Computed values

When monoclinic Al<sub>3</sub>P<sub>2</sub>Sb in Cm, No. 8 (on the lattice of Ga3P2Sb) is calculated with HSE06, the calculated minimum direct band gap is 1.482 eV.
When orthorhombic Ni<sub>2</sub>W<sub>3</sub>Ta in Fmm2, No. 42 is calculated with SevenNet-l3i5 (machine-learned potential), the formation enthalpy is -0.16 eV atom⁻¹.
When orthorhombic ZnPtRuY<sub>2</sub> in Imm2, No. 44 is calculated with PBEsol (remark: without LO-TO splitting), the top zone-centre optical mode is 231 1/cm.
When hexagonal AuPrSi in P6<sub>3</sub>mc, No. 186 is calculated with PBEsol (remark: doubtful: the average over energy may be far from the value at the Fermi level itself, and can even change the other way), the near-Fermi-level density of states (DOS, window half-width ≈ 0.2 eV) is 2.470 states/eV per atom.